First-principles data

Q: What does MACE-MPA-0 (machine-learned potential) give for ordered In0.625Al0.375P (space group No. 8)?
A: The min. optical phonon freq. at Γ (imag. as negative) is 51.85 cm-1.